DFT results

one-shot HSE06 on r2SCAN+rVV10 orbitals and geometries gives a freestanding ZrO2 membrane with (011) faces and 8 cation layers, derived from the polar oIII polymorph (Pca2_1) (polar axis c, with 2 × (F⁻ added on the positive face and O replaced by F on the negative face) per 38 Å² cell) (remark: not checked against measurements; includes the effect of the field from its faces' net charge; the bare film is only metastable; it may have no barrier to the lower form; only metastable) a reaction energy per pair of surface charges added to the bare film, consuming HF and releasing H2O (negative = favorable) of -2.283 eV.
r2SCAN on r2SCAN+rVV10 geometries predicts that a freestanding Hf0.5Zr0.5O2 membrane with (011) faces and 8 cation layers, derived from the polar oIII polymorph (Pca2_1) (polar axis c, Hf and Zr in alternate planes, with 4 H2O taken up on each face per 37 Å² cell) (remark: the same calculation in r2SCAN+rVV10 missed its lab check; includes the effect of the field from its faces' net charge; the bare film is only metastable) has a ΔE per adsorbed H2O with respect to the clean film (negative when adsorption is favored) of -1.231 eV.
one-shot HSE06 on r2SCAN+rVV10 orbitals and geometries predicts that a free-standing (001) film of 6 cation layers cut from tetragonal (P42/nmc) HfO2 (indexed on a 3.6 × 3.6 × 5.2 Å cell, with 2 HCl taken up on each face per 25 Å² cell) (remark: not checked against measurements; the bare film is only metastable) has a ΔE per adsorbed HCl with respect to the clean film (negative when adsorption is favored) of -1.100 eV.